Simulation summary

Crystal & Symmetry & System & Theory & Remark & Result \\
\hline
amorphous GeSe & - & reaction Ge-Ge + HF → Ge-F + H-Ge of one molecule with one Ge-Ge bond, at one 2.59 Å bond picked for a low transition state, with the attacked Ge bonded to 2 Se and 1 Ge, and the leaving Ge to 3 Se and 1 Ge at angles of 107°, 116° and 122° to the bond, at the transition state & r2SCAN+rVV10 & a learned potential made the glass & Bader charge on the attacked Ge atom 0.80 e; partial charge (Bader) on the leaving Ge 0.63 e; net atomic charge of the molecule's F from Bader analysis -0.81 e; Bader charge of the transferred hydrogen 0.74 e \\
extra O atom at an interstitial site near the amorphous HfO$_2$/amorphous SiO$_2$ interface & - & on the a-HfO$_2$ side, 5.3 Å from interface 1, bonds: 2 O at charge +2, 3 Hf at charge -2 & TASK & one site in one model; the glass itself may hold the carrier; the defect moves or rebonds away from this site; not converged with the cell's size; the same calculation in HSE06 missed its lab check & thermodynamic transition level ε(+2/0) relative to the valence band maximum of amorphous HfO$_2$ 0.29 eV \\
HfF$_4$(100) plus one HfF$_4$ unit & - & reaction Hf(HCOO)2* + F* + HCOOH(g) → Hf(HCOO)3* + HF(g) at the added Hf atom (originally bonded to 6 F), 1.52 nm² supercell & ωB97M-V//r2SCAN+rVV10 & not checked against measurements & energy change on ligand uptake -0.17 eV \\
cubic diamond (C) & - & Tc$_\text{C}$ center, charge +1, spin 1, about Td symmetry, nucleus: C with 4 C at 1.52 to 1.55 Å, 3.93 Å from the atom with the most spin, mean of 12 alike & PBEsol on HSE06 geometries & - & ¹³C Fermi contact term a 1.47 MHz; dipolar ¹³C hyperfine coupling constant T (A∥ = a$_{iso}$ + 2T) 0.54 MHz; Voronoi spin population of the atom 0.004 electrons \\
θ-Al$_2$O$_3$ & C2/m & Mg$_\text{Al}$-Si$_\text{Al}$, charge -1, spin 1/2, on the Al site with 4 O at a mean 1.77 Å and the Al site with 6 O at a mean 1.93 Å, about C1 symmetry, nucleus: Al with 4 O at 1.77 to 1.82 Å, 2.56 Å from the atom with the most spin & r2SCAN on HSE06 geometries & this charge is never the stable one & quadrupole coupling constant C$_Q$(²⁷Al) 5.21 MHz; Voronoi spin population of the atom 0.157 electrons \\
dimerized Si(100) (2×1) precovered with one H per dimer atom and loaded with an additional 5.1 HCl per nm² & - & recoil ejection of H from the surface, 1.18 nm² slab at 0 K, H launched along the outward normal from 1.55 Å below the top atom, 1 bond to substrate Si & r2SCAN molecular dynamics & not checked against measurements & outward kinetic energy of escaped hydrogen (estimated, 4.123 eV recoil) 0.02 eV; outward kinetic energy of escaped hydrogen (estimated, 4.35 eV recoil) 0.15 eV; outward kinetic energy of escaped hydrogen (estimated, 5.628 eV recoil) 1.55 eV \\
Ti(NMe2)4 adsorbed on bare Al(111) & - & coverage 0.91 per nm², intact & r2SCAN+rVV10 & partly dissociated, with a bond stretched by over 18%; some Bader basins are ill defined & net charge of the adsorbed species by Bader partitioning -0.74 e \\
amorphous In-Ga-Zn oxide (In:Ga:Zn = 1:3:2) & - & Ga atom (bonded to 4 O; 2.60 Å from the defect) at interstitial H (charge -1; as H on metal; nearest metals Zn at 1.7 Å, Zn at 1.7 Å, Ga at 2.6 Å, Ga at 3.0 Å and Zn at 3.6 Å) & LAK on r2SCAN geometries & such values missed their lab check; a learned potential made the glass; usually not the lowest form at this charge & quadrupole interaction constant C_Q of the ⁷¹Ga nucleus 6.9 MHz \\
wurtzite GaN & P63mc & B on Ga's site next to Ca on Ga's site, charge -1, Cs symmetry, local vibrational mode: the highest of 8 found about its light atoms, mainly a stretch of N-B & HSE06 at r2SCAN's lattice & the structure may be metastable in r2SCAN & harmonic vibrational frequency 1100 1/cm \\
trigonal Cu$_2$Al$_3$ & P-3m1 & N$_\text{i}$-V$_\text{Al}$, V_Al on the 1a site & RPBE & not checked against measurements; a lower pair with a displaced host atom isn't counted; only metastable, as the same atoms are lower as a pair & formation energy relative to the most stable N site in the extreme Cu-rich limit, where a native defect has zero formation energy 0.99 eV; formation energy relative to the most stable N site in the extreme Al-rich limit, where a native defect has zero formation energy 1.47 eV; relative formation energy of N (most stable site = 0) at chemical potentials midway between the two limits 1.20 eV \\
near-interface Ge vacancy in pseudomorphic Ge on Si(001) & - & 5.1 Å on the Ge side of interface 1, site bonded to 4 Ge atoms & r2SCAN & one site in one model; the same calculation in HSE06 missed its lab check & energy of the -1/-2 charge transition level above the valence-band maximum of germanium 0.08 eV \\
a-InGaO (In:Ga = 1:5) & - & O atom (bonded to 1 In and 2 Ga; 3.69 Å from the defect) at an O vacancy (charge +2; the missing O was bonded to 4 Ga; nearest metals Ga at 2.1 Å, Ga at 2.3 Å, Ga at 2.4 Å, Ga at 2.7 Å and Ga at 3.1 Å) & LAK on r2SCAN geometries & such values missed their lab check; a learned potential made the glass; includes a lasting rearrangement of the glass & electric quadrupole coupling constant C_Q of the O-17 nucleus 5.45 MHz \\
elementary step HI_ad → H_ad + I_ad on the Mo(110) surface in the presence of 2.9 coadsorbed (CH$_3$)$_3$CN per nm² & - & supercell area of 1.75 nm² & optB88-vdW//rev-vdW-DF2 & the same calculation in rev-vdW-DF2 missed its lab check on clean surfaces' barriers; any barrier to entering the layer is left out; the saddle is mainly another motion than the bond's breaking & E$_{TS}$ − E(gas-phase reactant) -0.53 eV \\
monoclinic ZrO$_2$ & P2$_1$/c & Cl$_\text{O}$-Sr$_\text{Zr}$, charge -2, spin 1/2, on the O site with 3 Zr at a mean 2.09 Å, about C1 symmetry, nucleus: Zr with 7 O at 2.05 to 2.27 Å, 5.57 Å from the atom with the most spin & DD-PBE0 on HSE06 geometries & not checked against measurements & C$_Q$(⁹¹Zr) -26.0 MHz \\
polar orthorhombic HfO$_2$ & Pca2$_1$ & La$_\text{Hf}$-H$_\text{i}$, charge -1, spin 1/2, about C1 symmetry, nucleus: La with 8 O at 2.26 to 3.02 Å and 1 H at 2.34 Å, part of the defect, 2.34 Å from the atom with the most spin & HSE06 & this charge is never the stable one; the electron may be partly the host's own; the isotropic part lacks core polarization & ¹³⁹La Fermi contact hyperfine coupling -8.68 MHz; anisotropic HF constant b of ¹³⁹La (defined by A∥ = a + 2b) 4.11 MHz \\
rutile TiO$_2$ & P4$_2$/mnm & Os$_\text{Ti}$ center, charge +2, spin 1, about C2h symmetry, nucleus: Ti with 6 O at 1.90 to 2.10 Å, 3.65 Å from the atom with the most spin, mean of 2 alike & DD-PBE0 on HSE06 geometries & hardly checked against measurements for such a metal & isotropic hyperfine parameter a for ⁴⁷Ti -1.70 MHz; A$_{dip}$(⁴⁷Ti) (A∥ = A$_{iso}$ + 2A_dip) -0.30 MHz \\
amorphous Ga-Zn oxide (Ga:Zn = 5:1) & - & Ga atom (bonded to 4 O; 2.44 Å from the defect) at interstitial H (charge +1; as a hydroxyl; nearest metals Ga at 2.4 Å, Ga at 2.4 Å, Ga at 2.5 Å, Ga at 2.9 Å and Zn at 3.1 Å) & r2SCAN & not checked against measurements; a learned potential made the glass; without the cell's charged background, about 0.2 eV higher per unit of positive charge; with the core hole its sign may differ & initial-state Ga 1s binding energy relative to the average for gallium in the defect-free film 0.23 eV; ΔE$_B$(Ga 1s, initial state) with respect to the same site in the defect-free cell 0.27 eV \\
IrO$_2$(110)-supported Co_2 cluster (bare support) & - & no chemical reaction with the support & RPBE & the same calculation in r2SCAN+rVV10 missed its lab check; the thin slab distorts & heaped or upright form energy, taken relative to the flat-lying form 1.87 eV \\
zinc-blende GaAs & F-43m & As on Ga's site next to B on Ga's site, charge +2, atom: B with 4 As at 2.15 to 2.20 Å, part of the defect & PBEsol ΔSCF on r2SCAN geometries & such values missed their lab check, which had only other elements; one k-point can split like atoms by about 0.3 eV & B 1s core-level binding energy shift relative to substitutional B on the Ga site in charge state 0 0.48 eV \\
bare, unpassivated (100) TiN & - & Cl atom (bonded to Ti of the surface) of reacted PCl3 (split into Cl2P (on Ti) and Cl (on Ti)), at a coverage of 0.86/nm² & PBEsol ΔSCF on r2SCAN+rVV10 geometries & not checked against measurements; other products may be lower & BE(Cl 2p3/2) + Φ(adsorbate-free surface) − BE(Cl 2p3/2, Cl bonded to P in PCl$_3$ gas) -5.48 eV \\
orthorhombic Si$_2$N$_2$O & Cmc2$_1$ & C$_\text{N}$-C$_\text{N}$, charge -1, spin 1/2, about C1 symmetry, nucleus: Si with 1 O at 1.64 Å, 2 N at 1.74 to 1.75 Å and 1 C at 1.76 Å, 4.47 Å from the atom with the most spin & DD-PBE0 on HSE06 geometries & the isotropic part lacks core polarization & ²⁹Si isotropic hf coupling (A$_{xx}$ + A$_{yy}$ + A$_{zz}$)/3 -17.9 MHz; anisotropic ²⁹Si hyperfine constant b (A∥ = a + 2b) -2.79 MHz \\
Ir-substituted Al$_3$Ta(110) (Al-terminated, one Al → Ir, site depth 4.0 Å) & - & - & rev-vdW-DF2 & - & Ir z-coordinate relative to the top atoms of the clean slab (positive towards vacuum) -3.82 angstrom; Ir displacement from the ideal lattice site 0.15 angstrom; minimum Ir–Ta interatomic distance 2.66 angstrom; minimum Ir–Al interatomic distance 2.75 angstrom; net charge on iridium (Bader partitioning) -2.41 e; maximum displacement of the host atoms 0.09 angstrom \\
the gas-phase dissociative electron attachment e⁻ + NbF4(OtBu) → NbF3(OtBu) + F⁻ & - & - & ωB97M-V//ωB97X-D3(BJ) & not checked against measurements & minimum energy thermochemically required for the reaction at 0 K 2.03 eV \\
a single Ga adatom on monolayer 1T-HfS2 & - & - & transition-state theory on PBEsol with r2SCAN+rVV10's prefactor & the same calculation in r2SCAN+rVV10 missed its lab check on barriers & Γ$_{hop}$ per path in the easiest direction at 25 °C 2.2e+09 s⁻¹; Γ$_{hop}$ per path in the easiest direction at 100 °C 8.3e+09 s⁻¹; Γ$_{hop}$ per path in the easiest direction at 250 °C 3.8e+10 s⁻¹ \\
gas-phase conversion of SiH$_3$N(CH$_3$)$_2$ to CH$_3$N(CH$_3$)SiH$_2$PH$_2$ via protonolysis by PH$_3$ with release of H$_2$ & - & - & CCSD(T)//ωB97X-D3(BJ) & - & enthalpy change of the reaction at 298 K -12.0 kJ mol⁻¹ \\
gas-phase addition of SiH$_2$Cl$_2$ to VOCl$_3$ to form V(SiH$_2$ClO)Cl$_4$ & - & - & ωB97M-V//ωB97X-D3(BJ) & not checked against measurements & ΔH‡ (298 K, singlet path, vs. separated reactants) 123.7 kJ mol⁻¹ \\
an O vacancy near the interface of HfO2/SiO2 on Si(110) & - & 0.5 Å into the amorphous SiO2 from interface 1, the upper (110) face of Si against SiO2, total charge 0, reaction: Si-Si + HF → Si-F + H-Si & RPBE & one path at one site in one model; not checked against measurements & E$_{IS}$ relative to neutral site + HF(g) 1.69 eV; E$_{TS}$ − E(site⁰) − E(HF, gas) 1.88 eV; ΔE$_{FS}$ vs. neutral site + HF(g) -0.43 eV \\
a-InZnO (In:Zn = 5:1) & - & Zn atom (bonded to 4 O; 3.55 Å from the defect) at an O vacancy (charge 0; the missing O was bonded to 3 In; nearest metals In at 1.8 Å, In at 1.9 Å, In at 2.2 Å, Zn at 3.4 Å and Zn at 3.5 Å) & HSE06 on r2SCAN geometries & such values missed their lab check; a learned potential made the glass; it may ionize in a larger cell; includes a lasting rearrangement of the glass & ⁶⁷Zn quadrupolar coupling constant C_Q 37.9 MHz \\
non-crystalline In–Ga–Zn oxide with [In]:[Ga]:[Zn] = 1:2:1 & - & Ga atom (bonded to 4 O; 3.71 Å from the defect) at an O vacancy holding one H (charge -1; as H on metal; the missing O was bonded to 1 In, 1 Ga and 1 Zn; nearest metals Ga at 1.8 Å, Zn at 2.1 Å, In at 2.6 Å, Zn at 3.0 Å and Ga at 3.2 Å) & HSE06 on r2SCAN geometries & such values missed their lab check; a learned potential made the glass; it may ionize in a larger cell; metals trap two of the electrons, and in HSE06 such forms are almost never as stable as charge +1; the sign means little, as η is near 1 & quadrupole interaction constant C_Q of the ⁷¹Ga nucleus -17.7 MHz \\
HfH(NH$_2$)F* dissociation into HfHF* and NH$_2$* on the Hf/N-terminated HfN(100) surface & - & - & optB88-vdW//rev-vdW-DF2 & this method puts whole depositions too far uphill & surface reaction energy ΔE, each adsorbate in its own cell 0.74 eV \\
oxidative addition reaction Ir(CH$_2$CHCH$_2$)(CO)$_2$ + CH$_3$CH$_2$I → Ir(CH$_2$CHCH$_2$)(C$_2$H$_5$)I(CO)$_2$ in the gas phase & - & - & ωB97X-D3(BJ) & - & entropy change from separated reactants to the transition state on the singlet potential energy surface at 298 K and 1 bar -176.8 J/(mol K); ΔZPVE from the separated reactants to the singlet TS 0.4 kJ mol⁻¹ \\
ZnInGaO4 & R3m & Nb on Ga's site, ordered model, charge +2, no free-carrier scattering, 1e20 defects/cm³, averaged over directions & PBEsol (partly with r2SCAN force constants) + T-matrix and Boltzmann transport & the same calculation in r2SCAN missed its lab check on dopants that give free carriers; the defect's scattering is probably a little low; the real, disordered material conducts heat much less well; probably a little high, from the phonon mesh & κ$_L$ reduction at 300 K 10 % \\